First-principles data

HSE06 gives SrCaSe₂S₂ (space group Pnc2) an E_form of -1.5 eV per atom.
PBEsol predicts that silver incorporated on the copper sublattice in Ba₂IrCuO₆ (space group Fm3̄m) (on 1 of 4 sublattice sites) (remark: doubtful) has a substitution energy E_sub of 1.4 eV.
In experiments on SiO2 (phase not stated), the electron affinity is 0.9 eV. PBEsol gives the (101) surface plane of α-cristobalite SiO₂ (space group P4₁2₁2) (film thickness 8.2 Å) an electron affinity χ of 3.3 eV.
r2SCAN+D3(BJ)-ATM predicts that sulfur incorporated on the chlorine sublattice in Sr₂HFCl₂ (space group P4̄m2) (on 1 of 16 sublattice sites) has a net μ_spin per cell of 1 Bohr magnetons and a largest atomic spin magnetic moment of 0.670 Bohr magnetons.
HSE06 gives the (010) surface of Ba2CaIn2Sb4 (space group C2/m) (10.2 Å film) a computed energy gap of 0.0 eV.
rVV10 predicts that a nanosheet of TaMoSe₃Te (space group Cm) (layer count 2) has a density of states N(E) averaged over approximately EF ± 0.2 eV of 0.327 states/eV per atom.
r²SCAN gives scandium incorporated on the tungsten sublattice in scheelite CaWO₄ (on 1 of 8 sublattice sites) a computed largest eigenvalue gap in the neighborhood of the Fermi level of 3.196 eV and a computed energy gap between occupied and unoccupied states of 0.567 eV.
HSE06 predicts that the (010) surface plane of TaTe₂Br₂ (space group C2/m) (film thickness 12.5 Å) (remark: doubtful: it includes the strain energy of another functional's geometry) has an E_surf of -0.1 J m-2.
r2SCAN-L predicts that cubic perovskite BaMoO₃ has a density of states N(E) averaged over approximately EF ± 0.4 eV of 0.409 states/eV per atom.
r²SCAN predicts that SrCaAg₂O₄ (space group P1̄) has a hole conductivity effective mass (directional harmonic mean) of 0.746 m_e, a VRH shear modulus G of 41.12 GPa, a Hill Young's modulus EH of 108.3 GPa, a SrAgO₂–CaAgO₂ mixing energy (C2/m endmembers as reference) of 4.633 meV/atom, a ν (Hill average) of 0.317 and a polycrystalline longitudinal elastic wave velocity vl of 5.111 km/s.
r²SCAN predicts that Pb₂Ti₄O₉ClF (space group Cm) has a volume per atom of 14 Å3/atom.
HSE06 predicts that the (101̄0) surface plane of AgAl₅ (space group P3̄m1) (film thickness 12.4 Å) has a computed energy gap of 0.0 eV.
HSE06 gives phosphorus incorporated on the carbon sublattice in CrHfCN (space group P4/mmm) (on 1 of 8 sublattice sites) a net μ_spin per cell of 0.001 Bohr magnetons and a largest atomic spin magnetic moment of 2.853 Bohr magnetons.
HSE06 predicts that the (101̄0) surface plane of Hf₆GaP₂ (space group P6̄2m) (film thickness 6.2 Å) has a density of states N(E) averaged over approximately EF ± 0.2 eV of 0.898 states/eV per atom.
PBEsol predicts that a neutral gallium vacancy (next to 1 N) in Ga₃NP₂ (space group Imm2) (30-atom simulation cell, with respect to the elemental phases) has an E_f of 3.9 eV.
HSE06 predicts that a neutral native copper interstitial in CuSbF₆ (space group Fm3̄m) (32-atom supercell) has a net μ_spin per cell of 0.004 Bohr magnetons and a largest atomic spin magnetic moment of 0.001 Bohr magnetons.